First-principles data

CoCl2 [Fm-3m] was studied in MS2 (remark: not the ground state), where its largest on-site spin moment equals 2.544 μB. In experiments on CoCl2 (rhombohedral, R-3m), the ordered moment is 3.1 μB (for Co, neutron diffraction).
Sn3Cd2SeTe4 [R3m] was studied in PET-MAD-S 1.6 (machine-learned potential), where its V/N equals 29.7 Å³/atom.
Ba2YAgO4 [No. 123] was studied in LMBJ, where its hole effective mass (harmonic mean over directions) equals 1.305 mₑ.
C4H4TlI3N2 [No. 2] (+1.5% strain applied along the [010] axis) was studied in HSE06+D3(BJ), where its theoretical band gap equals 2.93 eV.
Within DFT-r2SCAN, Rb2MgIBr3 [Immm] (at 3 GPa) is found to have a V/N of 33.2 Å³/atom.
ordered Sc4CNSe1.5S0.5 [No. 12] (-3% biaxial strain parallel to (001)) was studied in DFT-r2SCAN, where its V/N equals 15.0 Å³/atom.
VCo2Ga [No. 225] was studied in PBEsol+DMFT, where its maximum long-time d-shell magnetic moment in the paramagnetic phase equals 0.566 μB, its largest equal-time local magnetic moment of any d shell equals 1.825 μB and its quasiparticle mass enhancement factor m*/m_b equals 1.970.
Within DFT-PBEsol, CaNi4In2Sn [No. 166] is found to have a mass per unit volume of 7.793 g/cm^3, a mean nearest-neighbour distance of 2.594 Å, a lattice constant a of 4.345 Å, a cell parameter along the c axis of 24.37 Å and an average first-shell bond length around the Ni site of 2.879 Å.
RuIr8 [No. 139] (-3% strain applied along the [100] axis) was studied in MACE-MPA-0 (machine-learned potential), where its V/N equals 14.1 Å³/atom.
Within revTPSS, Cs2InSb [P21/m] (-0.5% uniaxial strain along [010]) (remark: doubtful) is found to have an electron effective mass of 0.98 mₑ.
Within DFT-PBEsol, IrNiCu3Al5 [No. 8] (sheared by +1.5% between the [100] and [010] axes) is found to have a density of states within about 0.2 eV of the Fermi energy of 0.313 states/eV per atom, a strain energy of 0.761 meV per atom and a tangential stress of 1.181 GPa.
Within DFT-r2SCAN, Cd3Pb3S2Se4 [P3m1] is found to have a heat of formation of -0.59 eV atom⁻¹.
Within DFT-r2SCAN, SrV2MoO8 [No. 12] (-0.75% biaxial strain parallel to (010)) is found to have a largest on-site spin moment of 1.381 μB, a strain energy of 0.728 meV per atom and a direction-averaged in-plane stress σ_ip (positive for tension) of -0.846 GPa.
Within DFT-r2SCAN, Lu6P3As2Bi [No. 12] is found to have a V/N of 23.1 Å³/atom.
SrAg4 [No. 139] was studied in AM05, where its density of states within about 0.2 eV of the Fermi energy equals 0.352 states/eV per atom.
Within DFT-HSE06, Pb4Sn3S6Se [No. 8] is found to have a theoretical minimum direct band gap of 0.442 eV.